Calculated properties

PBEsol on HSE06 geometries gives a substitutional nitrogen impurity at the oxygen site paired with a substitutional yttrium impurity at the zirconium site in HZO (Pc) (polar orthorhombic phase, Hf and Zr in alternate (001) planes, charge +1, spin 1/2, on the O site with 2 Hf and 1 Zr at a mean 2.11 Å, about C1 symmetry, nucleus: Zr with 7 O at 1.99 to 2.26 Å, 2.99 Å from the atom with the most spin) (remark: the isotropic part lacks core polarization) an anisotropic component (A∥ − A$_{iso}$)/2 of the ⁹¹Zr hyperfine tensor of -1.58 MHz.
r2SCAN on HSE06 geometries predicts that Be on Al's site next to Zr on Al's site in wurtzite AlN (P63mc) (charge +1, spin 1/2, about C1 symmetry, nucleus: Zr with 5 N at 2.02 to 2.90 Å, part of the defect, 3.79 Å from the atom with the most spin) (remark: the isotropic part lacks core polarization; in a test radical the isotropic part was over 25% off the all-electron value) has an anisotropic component (A∥ − A$_{iso}$)/2 of the ⁹¹Zr hyperfine tensor of -0.24 MHz.
DD-PBE0 on HSE06 geometries predicts that a substitutional fluorine impurity at the oxygen site paired with a substitutional nitrogen impurity at the oxygen site in monoclinic zirconium dioxide (charge +1, spin 1/2, on the O site with 3 Zr at a mean 2.09 Å and the O site with 3 Zr at a mean 2.09 Å, about C1 symmetry, nucleus: Zr with 5 O at 2.04 to 2.23 Å, 1 F at 2.20 Å and 1 N at 2.20 Å, 2.2 Å from the atom with the most spin) (remark: this charge is never the stable one; the isotropic part lacks core polarization) has an anisotropic component (A∥ − A$_{iso}$)/2 of the ⁹¹Zr hyperfine tensor of 0.53 MHz.